DFT results

Compound & Case & Theory & Remark & Bader charge on the attacked Nb atom [e] & Bader charge q(O) of the leaving atom [e] \\
\hline
amorphous Nb2O5 & reaction Nb-O + NH3 → Nb-NH2 + H-O of one molecule with one Nb-O bond, at one 3.39 Å bond picked for a low transition state, with the attacked Nb bonded to 5 O, and the leaving O to 2 Nb at angles of 113° and 134° to the bond, before the molecule comes & r2SCAN+rVV10 & a learned potential made the glass & 2.77 & -1.08 \\